Calculated properties

With PBEsol on r2SCAN+rVV10 geometries, we obtain for an isolated slab with 6 metal-atom layers built from bulk ferroelectric Pca21 ZrO2 in the (001) orientation (bulk polarization along c, both surfaces with 4 H2O adsorbed apiece per 27 Å² cell, surface polarity assigned as cleaved) (remark: not checked against measurements) a ΔE_bulk of the parent phase relative to the m-phase (P21/c) of 52.3 meV per cation.

Calculations on a free-standing (101) film of 8 cation layers cut from polar orthorhombic (Pca21) Hf0.5Zr0.5O2 (polar axis c, Hf and Zr in alternate planes, with 5 H2O taken up on each face per 37 Å² cell) with LDA on r2SCAN+rVV10 geometries (remark: not checked against measurements) yield a ΔE_bulk of the parent phase relative to the m-phase (P21/c) of 43.3 meV per cation.

With r2SCAN+rVV10, we obtain for a substrate-free HfO2 film 8 cation layers thick, cut parallel to the (100) plane of the tetragonal P42/nmc crystal (O exchanged for NH on both surfaces at 1 per 37 Å² each, indexed to lattice parameters 3.6, 3.6 and 5.2 Å) (remark: not checked against measurements) a ΔE_bulk of the parent phase relative to the m-phase (P21/c) of 127.8 meV per cation.